## Mg3Nb6O11 (space group P-3m1)
LC-ωPBE results
calculated direct gap E_g,dir: 6.805 eV

## C2H6Zn (space group #14), under 2 GPa pressure
M06-SX results
calculated direct gap E_g,dir: 5.886 eV

## Mo3S5Se (space group #146)
B3LYP results
calculated direct gap E_g,dir: 1.554 eV

## FePTe (space group #14)
HSE06 hybrid DFT results
calculated direct gap E_g,dir: 1.933 eV